CdSiN2 [I-42d], at 2 GPa by hybrid DFT (HSE06) → theoretical energy gap 3.14 eV
Al2GaHf [#69] by DFT (r2SCAN) → theoretical energy gap 0.00 eV
Al4SbP3 [P21], on the lattice of Al4SbAs3 by hybrid DFT (HSE06) → theoretical energy gap 1.01 eV
BN (boron nitride) [#216], +3.6% axial strain in the [001] direction by TM → theoretical energy gap 4.03 eV; vs expt.: unstrained BN (cubic (zincblende), F-43m): band gap = 6.0 eV (indirect)
tetragonal strontium hafnate [#140], biaxially strained by +2% in the (001) plane by WC → theoretical energy gap 3.97 eV; vs expt.: unstrained SrHfO3 (cubic perovskite, Pm-3m): band gap = 6.1 eV
D022 InPd3, +0.75% axial strain in the [110] direction by optB88-vdW → theoretical energy gap 0.00 eV
Ni3Ag2AuIn6 [R-3] by BEEF-vdW → theoretical energy gap 0.00 eV
Li2B2STe2Se [C2] by DFT (PBEsol) → theoretical energy gap 1.38 eV
Sr2IrZn [Amm2] by hybrid DFT (HSE06) → theoretical energy gap 0.00 eV
Ir3Ti5 [#123] by hybrid DFT (HSE06) → theoretical energy gap 0.00 eV
HgCN2 (mercury(II) cyanamide) [#14], +2.4% axial strain in the [001] direction by hybrid DFT (HSE06) → theoretical energy gap 3.25 eV
CN4Sn2 [#41], uniaxial strain ∥ [001]: +2.4%, transverse dimensions constant by LAK → theoretical energy gap 2.21 eV
In2SSe2 [#109] by r2SCAN0 → theoretical energy gap 3.23 eV
HfSe6Ti [#6], in the HfTiS6 lattice by HSE06+D3(BJ) → theoretical energy gap 0.00 eV
AlCaNi3Zn [#10] by hybrid DFT (HSE06) → theoretical energy gap 0.00 eV
Ag2GeHgSSe3 [#8], biaxially strained by +1% in the (001) plane by DFT (PBEsol) (remark: doubtful: the gap is so narrow that the bands may be crossed or inverted) → theoretical energy gap 0.02 eV
Cd3STe3Zn [#38] by DFT (PBEsol) (remark: doubtful: the gap is so narrow that the bands may be crossed or inverted) → theoretical energy gap 0.02 eV
Sc5YN6 [P2/m] by DFT (r2SCAN) → theoretical energy gap 0.36 eV
Sn (tin) [#69] by DFT-LDA → theoretical energy gap 0.00 eV; vs expt.: Sn (α (gray tin)): band gap = 0.0 eV
Si6CSn2Ge3 [C2], +1.6% biaxial strain in the (001) plane by DFT (r2SCAN) (remark: doubtful: the gap is so narrow that the bands may be crossed or inverted) → theoretical energy gap 0.06 eV
Li4Sb2Sr [#166], strained +4.5% in shear between [1-100] and [0001] by hybrid DFT (HSE06) → theoretical energy gap 1.02 eV
VPt [P4/mmm] by vdW-DF2 → theoretical energy gap 0.00 eV
S4SnTi [#8] by HISS → theoretical energy gap 1.60 eV
AsB2K6P3 [#1] by hybrid DFT (HSE06) → theoretical energy gap 2.31 eV